When Ga5NP3As [R3m] is calculated with MACE-MPA-0 (machine-learned potential), the C44 is 34.39 GPa, the Poisson's ratio (Hill) is 0.311, the empirically estimated Vickers hardness is 5.153 GPa, the vL (polycrystal) is 5.249 km s⁻¹, the S-wave velocity of the polycrystalline material is 2.748 km s⁻¹ and the ΘD (elastic) is 340.0 K.

We ran DFT (PBEsol) on Cd4S2SeTe [I-4] and found that its E_form is -0.54 eV/atom.

When Li2AuCl [Fm-3m] is calculated with PET-OMat-S (machine-learned potential), the average volume per atom is 18.5 Å³/atom.

When Zn2Hg4Se5Te [P3m1] (+1% biaxial strain in the (10-10) plane) is calculated with PET-MAD-S 1.6 (machine-learned potential), the wavenumber of the lowest-lying optical phonon at the Brillouin zone centre (negative if imaginary) is 17.95 1/cm.

When the rhodium germanide RhGe2 [I4/mcm] is calculated with DFT (PBEsol), the E_form is -0.38 eV/atom.

We ran DFT-LDA on the ruthenium silicide RuSi [Pnma] and found that its average volume per atom is 13.2 Å³/atom.

When Na2HgSiS4 [I-42m] ([110] axis strained uniaxially by -4.5%) is calculated with HISS, the average volume per atom is 23.4 Å³/atom.

When intermetallic Pt2PdAl [Fmmm] is calculated with DFT (PBEsol), the E_form is -0.70 eV/atom.

We ran SOGGA11 on AuAlF6 [R-3] (on the lattice of CuAlF6) (remark: doubtful: a missing or small moment may come from starting with too little spin, or none) and found that its near-Fermi-level density of states (DOS, window half-width ≈ 0.2 eV) is 1.315 states/eV per atom.

We ran PET-OMat-S (machine-learned potential) on intermetallic TiAuAg2 [I4/mmm] and found that its C44 is 65.31 GPa, its Poisson's ratio (Hill) is 0.355, its vL (polycrystal) is 3.927 km s⁻¹, its S-wave velocity of the polycrystalline material is 1.862 km s⁻¹ and its ΘD (elastic) is 241.5 K.

When intermetallic YTiAl [P4/nmm] (at the lattice parameters of YHfAl) is calculated with DFT (PBEsol), the room-temperature resistivity is 114.4 micro-ohm cm.

We ran DFT (r2SCAN) on intermetallic ScZnGa2 [R-3m] and found that its average volume per atom is 17.7 Å³/atom.